GaRu4Y4 in C2/m, No. 12 / DFT-HSE06 / formation energy: -0.47 eV per atom